Within rev-vdW-DF2, cyclo[CH2CH2CHCHCH2CHCHCH] adsorbed on Ir(100) is found to have a d(C_ads–Ir_surf), shortest of 2.13 Å and a d_max(C-C) within the adsorbate of 1.53 Å.